We ran GW (G0W0 from r2SCAN) on NaTl2VSe4 in I-42m (start: r²SCAN) and found that its computed band gap is 2.16 eV.
We ran r2SCAN+rVV10 on KBOS in Ima2 and found that its shear modulus is 11.3 GPa and its Young's modulus is 28.2 GPa.
When Tl₂Cu₃InTe₄ in P4₂/mcm is calculated with PBEsol, the net moment is 0.00 μB per atom.
When HfCuGe in Pnma is calculated with r²SCAN, the density is 11.10 g/cm³, the energy above competing phases is 16 meV/atom, the cohesive energy is 5.25 eV/atom and the states at Fermi level is 0.40 per eV per atom.